Calculated properties

Ba3Au5 (Cmcm) was studied in r2SCAN meta-GGA, where its resistivity × MFP, worst axis equals 43.0 ×10⁻¹⁶ Ω m². Within r2SCAN meta-GGA, ScMg3Zn4 (I4/mmm) is found to have a resistivity × MFP, worst axis of 12.8 ×10⁻¹⁶ Ω m². Within r2SCAN meta-GGA, NbNi2Ru (P4/mmm) is found to have a resistivity × MFP, worst axis of 17.7 ×10⁻¹⁶ Ω m² and a transport spin polarization of -9 %. CaYAu3 (Cmcm) was studied in r2SCAN meta-GGA, where its resistivity × MFP, worst axis equals 20.1 ×10⁻¹⁶ Ω m². Within r2SCAN meta-GGA, Ca2MgRuO6 (C2/m) is found to have a resistivity × MFP, worst axis of 38.5 ×10⁻¹⁶ Ω m² and a transport spin polarization of 100 %. Within r2SCAN meta-GGA, Mg4RhGe (C2/c) is found to have a resistivity × MFP, worst axis of 27.6 ×10⁻¹⁶ Ω m². Within r2SCAN meta-GGA, Y3MgIr2PtZn2 (Amm2) is found to have a resistivity × MFP, worst axis of 23.4 ×10⁻¹⁶ Ω m². LaPdCu (P-6m2) was studied in r2SCAN meta-GGA, where its resistivity × MFP, worst axis equals 22.0 ×10⁻¹⁶ Ω m². Ti3AlC (Cmcm) was studied in r2SCAN meta-GGA, where its resistivity × MFP, worst axis equals 39.1 ×10⁻¹⁶ Ω m². Mn2Pd5In (Pbam) was studied in r2SCAN meta-GGA, where its resistivity × MFP, worst axis equals 19.2 ×10⁻¹⁶ Ω m² and its transport spin polarization equals 63 %. W5RuIr6 (Immm) was studied in r2SCAN meta-GGA, where its resistivity × MFP, worst axis equals 14.3 ×10⁻¹⁶ Ω m². Within r2SCAN meta-GGA, Sc8Ta (I4/mmm) is found to have a resistivity × MFP, worst axis of 39.2 ×10⁻¹⁶ Ω m². Within r²SCAN+rVV10, RbTlPSe4 (P21/m) is found to have a resistivity × MFP, worst axis of 390 ×10⁻¹⁶ Ω m². Rh4Ir5Pt (C2/m) was studied in r2SCAN meta-GGA, where its resistivity × MFP, worst axis equals 6.21 ×10⁻¹⁶ Ω m². Within r2SCAN meta-GGA, Mn2Pd8Te (Immm) is found to have a resistivity × MFP, worst axis of 25.1 ×10⁻¹⁶ Ω m². WNi4Pd3 (I4/mmm) was studied in r2SCAN meta-GGA, where its resistivity × MFP, worst axis equals 15.6 ×10⁻¹⁶ Ω m². Sc3MgO (Cm) was studied in r2SCAN meta-GGA, where its resistivity × MFP, worst axis equals 39.9 ×10⁻¹⁶ Ω m². Within r2SCAN meta-GGA, La3Ag9Ga2 (Immm) is found to have a resistivity × MFP, worst axis of 34.7 ×10⁻¹⁶ Ω m². Ta3Mo (P4/nmm) was studied in r2SCAN meta-GGA, where its resistivity × MFP, worst axis equals 11.1 ×10⁻¹⁶ Ω m². Within r²SCAN+rVV10, TaSe2 (R-3m) is found to have a resistivity × MFP, worst axis of 60.4 ×10⁻¹⁶ Ω m². Within r2SCAN meta-GGA, La8Ru3Rh2 (C2/m) is found to have a resistivity × MFP, worst axis of 60.8 ×10⁻¹⁶ Ω m². NiPtZn2 (P4/mmm) was studied in r2SCAN meta-GGA, where its resistivity × MFP, worst axis equals 12.9 ×10⁻¹⁶ Ω m². Within r2SCAN meta-GGA, Ba5Ga5Pb (P-6m2) is found to have a resistivity × MFP, worst axis of 58.2 ×10⁻¹⁶ Ω m². Pd12Cu6Ga (R-3) was studied in r2SCAN meta-GGA, where its resistivity × MFP, worst axis equals 22.0 ×10⁻¹⁶ Ω m².